Compound & System & Theory & Remark & Mo-Mo bond length (min) [angstrom] & Mo-Mo bond length (max) [angstrom] & r(Mo_surf–Ta_ads) [angstrom] & r(Mo_surf–Cl_ads) [angstrom] \\
\hline
bare Mo(110) slab & surface Mo atom (bonded to 10 Mo, and to Ta and Cl of the adsorbate; level with the adsorbate-free surface's top heavy atom; one of 2 alike) beside the adsorbed product of the step TaCl5 → TaCl4* + Cl*, at a coverage of 0.89/nm² & r²SCAN+rVV10 & the product may have lower forms & 2.65 & 3.17 & 2.56 & 2.59 \\